First-principles data

Crystal; Space group; Case; Theory; Remark; Result
KCdSb; P4/nmm; In on Cd's site; HSE06 hybrid DFT; further charges may be stable; "ε(+/0) − E_v 0.36 eV; E_c − ε(+/0) 0.01 eV"
ZnMgSrF₆; P3̄1c; substitutional O on the F site (OF); HSE06 hybrid DFT; -; "ε(+/0) − E_v 0.75 eV; E_c − ε(+/0) 7.11 eV; ε(0/-) − E_v 4.02 eV; E_c − ε(0/-) 3.84 eV"
Ba7Zr(BO3)6; R-3; Ba on Zr's site; r2SCAN with HSE06 band edges; further charges may be stable; "ε(-/2-) − E_v 1.79 eV; E_c − ε(-/2-) 3.95 eV"
alpha-Ga4GeO8; C2/m; Si on Ga's site, site 4i at 0.46 0 0.28; HSE06 hybrid DFT; -; "ε(+/0) − E_v 4.24 eV; E_c − ε(+/0) 0.04 eV"
ZnHg₂S₃; Cmc2₁; interstitial H (Hᵢ); DD-RSH-CAM; -; "ε(+/0) − E_v 1.59 eV; E_c − ε(+/0) 0.00 eV"
alpha-quartz SiO2; P3221; C on Si's site next to a vacancy of Si; PBE0; "C_Si–v_Si(-2) has rearranged away from the named sites; the host may rearrange around C_Si–v_Si(-2); C_Si–v_Si(-2) may not be converged; C_Si–v_Si(-3) may not be converged; C_Si–v_Si can rearrange into a lower defect"; ε(2-/3-) − E_v 5.96 eV
CaGeSiO5; C2/c; Al on Ge's site; HSE06 hybrid DFT; further charges may be stable; "ε(0/-) − E_v 1.17 eV; E_c − ε(0/-) 4.56 eV"
TeSe₂; R3̄m; interstitial H (Hᵢ); HSE06 hybrid DFT; -; "ε(+/0) − E_v 0.41 eV; E_c − ε(+/0) 0.00 eV"